First-principles data

formula & symmetry & case & method & volume strain ε_V [%] \\
\hline
PbHfO2S & P4/mmm & at 10 GPa & DFT (PBEsol) & -6.716 \\
tetragonal PbCdSTe & P4/mmm & at 1 gigapascals & DFT (PBE) & -2.097 \\
CdI2-type PtSe₂ & - & at 3 gigapascals & PBE+D3(BJ) & -4.014 \\
tetragonal GeBi₂S₂Te₂ & I4̄m2 & at 2 gigapascals & DFT (PBE) & -4.019 \\
trigonal Pb₃HfZr₂Se₉ & P3m1 & at 4 gigapascals & r2SCAN meta-GGA & -6.560 \\
Sr2CeSnO6 & P4/mmm & at 3 GPa & DFT (PBEsol) & -2.054 \\
Sn2HfRuO6 & P4/mmm & at 16 GPa & DFT (PBEsol) & -6.978 \\
hexagonal WMoS₂Se₂ & P6̄m2 & at 8 gigapascals & PBE+D3(BJ) & -9.526 \\
CeRuPO & P4/nmm & at 5 GPa & DFT (PBEsol) & -3.587 \\
Al2BN3 & P3m1 & at 6 GPa & r2SCAN meta-GGA & -2.371 \\
trigonal In₂AlAsSb₂ & P3m1 & at 4 gigapascals & DFT (PBEsol) & -6.634 \\
hexagonal TiReSe₄ & P6̄m2 & at 0.5 gigapascals & PBE+D3(BJ) & -1.042 \\